DFT results

gas-phase ion-pair formation e⁻ + nacnac → CH3NCCHC(CH3)NCH3⁺ + CH3⁻ + e⁻, parent molecule: the neutral radical of the N,N'-dimethyl-2,4-pentanediiminato ligand by ωB97M-V//ωB97X-D3(BJ) (remark: not checked against measurements) => 0 K thermochemical limit for the reaction 8.94 eV